[PBEsol on HSE06 geometries] monoclinic ZrO2 (P21/c), N on O's site next to Nb on Zr's site, charge +1, spin 1/2, on the O site with 3 Zr at a mean 2.09 Å, about C1 symmetry, nucleus: Zr with 6 O at 2.06 to 2.25 Å and 1 N at 2.19 Å, 2.19 Å from the atom with the most spin (remark: hardly checked against measurements for such a metal; this charge is never the stable one; the isotropic part lacks core polarization): axial hyperfine parameter b of ⁹¹Zr (defined by A∥ = a + 2b) = -1.08 MHz